Task: estimate the DFT-PBEsol result for a (100)-oriented Mn2Fe3 surface (space group C2/m) (11.5 Å slab).
Answer: surface energy 3.29 J/m2

Task: estimate the WC result for a (100)-oriented LuBiO3 surface (space group Pnma) (12.2 Å slab) (remark: doubtful: it includes the strain energy of another functional's geometry).
Answer: surface energy 1.03 J/m2